crystal  space group  method  energy of on-top CO relative to the most favourable alternative site in the random-phase approximation [eV]
(1 1 0)-oriented Ni1 Pd1 Si2 surface  Pmc2_1, no. 26  the study of adsorption in the RPA (on RPBE's orbitals and structures)  -0.37